First-principles data

With r²SCAN, we obtain for the (10-10) surface plane of Y<sub>3</sub>Sb<sub>2</sub>Te (space group P-3m1, No. 164) (11.2 Å thin film) a D(E) averaged from about 0.2 eV below to about 0.2 eV above E<sub>F</sub> of 0.612 states/eV per atom. Calculations on carbon replacing beryllium (C<sub>Be</sub>) in zinc blende BeSe (space group F-43m, No. 216) (1 out of 27) with r²SCAN yield a cell parameter a of 5.165 Å, a mean dopant-site bond length (CN = 4) of 2.274 Å and a per-atom volume change ΔV/V<sub>0</sub> of 0.146 %. Calculations on ordered Mg<sub>0.5</sub>Cd<sub>0.5</sub>I<sub>2</sub> (space group P2/m, No. 10) with SevenNet-0+D3(BJ) (machine-learned potential) yield a formation enthalpy of -1.1 eV atom⁻¹. Calculations on the (100) surface plane of CaNi<sub>2</sub>In<sub>2</sub> (space group I4/mmm, No. 139) (8.6 Å thin film) with HSE06 yield a D(E) averaged from about 0.2 eV below to about 0.2 eV above E<sub>F</sub> of 0.465 states/eV per atom. With PBEsol, we obtain for the (100) surface plane of LuFe<sub>2</sub>Si<sub>2</sub> (space group I4/mmm, No. 139) (7.7 Å thin film) a D(E) averaged from about 0.2 eV below to about 0.2 eV above E<sub>F</sub> of 0.907 states/eV per atom, a near-E<sub>F</sub> spin polarization of -40.47 % and a maximum spin magnetic moment on a single atom of 1.677 Bohr magnetons. With WC, we obtain for the (001) surface plane of InSn<sub>2</sub> (space group I4/mmm, No. 139) (7.4 Å thin film) (remark: doubtful) a D(E) averaged from about 0.2 eV below to about 0.2 eV above E<sub>F</sub> of 0.692 states/eV per atom. Calculations on a neutral Cs-on-K antisite in CsK2ScP2O8 (space group P-3m1) (28-atom cell, from the pure elements) with SOGGA (remark: doubtful: it includes the strain energy of another functional's geometry) yield an E<sub>f</sub> of 0.4 eV. With optB86b-vdW, we obtain for Co<sub>2</sub>VSi<sub>2</sub> (space group I4/mmm, No. 139) a D(E) averaged from about 0.4 eV below to about 0.4 eV above E<sub>F</sub> of 0.854 states/eV per atom.